Computed values

La3Cr2N6 (I4/mmm), alternating spin-up and spin-down (110) planes | AM05 (remark: doubtful: it includes the strain energy of another functional's geometry) | total energy with respect to the ferromagnetically initialized calculation: -10.36 meV per Cr atom
BaCrF6 (R-3m), alternating spin-up and spin-down (10-11) planes | SOGGA (remark: doubtful: it includes the strain energy of another functional's geometry) | total energy with respect to the ferromagnetically initialized calculation: 12.00 meV per Cr atom
CrGaSe3 (P2_1/m), NSP calculation | rev-vdW-DF2 | total energy with respect to the ferromagnetically initialized calculation: 420.1 meV per Cr atom
LaCrCl2F4 (I4/mmm), NSP calculation | DFT (PBEsol) | total energy with respect to the ferromagnetically initialized calculation: 1892 meV per Cr atom
CrZn3Se4 (P-43m), NSP calculation | DFT-LDA (remark: doubtful: it includes the strain energy of another functional's geometry) | total energy with respect to the ferromagnetically initialized calculation: 1343 meV per Cr atom
CrHfF6 (I4/mmm), alternating spin-up and spin-down (110) planes | PBEsol+U (remark: doubtful: it includes the strain energy of another functional's geometry) | total energy with respect to the ferromagnetically initialized calculation: 0.76 meV per Cr atom
PdCrSe4 (P2/m), alternating spin-up and spin-down (010) planes | r2SCAN+rVV10 (remark: doubtful: it includes the strain energy of another functional's geometry) | total energy with respect to the ferromagnetically initialized calculation: 34.67 meV per Cr atom
Hf2CrSi2 (C2/m), no spin | r2SCAN+rVV10 (remark: doubtful: it includes the strain energy of another functional's geometry) | total energy with respect to the ferromagnetically initialized calculation: 205.8 meV per Cr atom
NaCrHfTe4 (Cm), spins alternating (001) planes | HSE06 hybrid DFT (remark: doubtful: it includes the strain energy of another functional's geometry) | total energy with respect to the ferromagnetically initialized calculation: -14.31 meV per Cr atom
Cr2Ga2SeS5 (Cm), alternating spin-up and spin-down (001) planes | HSE06 hybrid DFT (remark: doubtful: it includes the strain energy of another functional's geometry) | total energy with respect to the ferromagnetically initialized calculation: 9.38 meV per Cr atom
Nb3CrC2N2 (P3m1), alternating spin-up and spin-down (0001) planes | r2SCAN meta-GGA (remark: doubtful: it includes the strain energy of another functional's geometry) | total energy with respect to the ferromagnetically initialized calculation: -1.60 meV per Cr atom
CrPt9Ag2 (P4/mmm), alternating spin-up and spin-down (110) planes | r2SCAN meta-GGA (remark: doubtful) | total energy with respect to the ferromagnetically initialized calculation: -26.27 meV per Cr atom